Simulation summary

Compound	Case	Theory	Remark	Result
gaseous InHEt	name: ethylhydridoindium	PBE0-D3(BJ)//ωB97X-D3(BJ)	not checked against measurements	first vertical ionization energy 7.04 eV; adiabatic IE 6.12 eV; vertical electron affinity (VEA) 0.79 eV; adiabatic EA 1.22 eV; vertical detachment energy (VDE) of the anion 1.46 eV
gaseous ScCp2	name: bis(cyclopentadienyl)scandium	PBE0-D3(BJ)//ωB97X-D3(BJ)	not checked against measurements	first vertical ionization energy 5.27 eV; adiabatic IE 5.16 eV
gaseous Ni(O2CH)	name: (formato)nickel	B2GP-PLYP-D3(BJ)//ωB97X-D3(BJ)	not checked against measurements	first vertical ionization energy 8.91 eV; adiabatic IE 8.75 eV
gaseous Ge(OEt)2	name: diethoxogermanium	B2GP-PLYP-D3(BJ)//ωB97X-D3(BJ)	not checked against measurements	first vertical ionization energy 9.55 eV; ionization energy (adiabatic, cation rearranged) 8.59 eV; adiabatic EA 0.20 eV; vertical detachment energy (VDE) of the anion 0.76 eV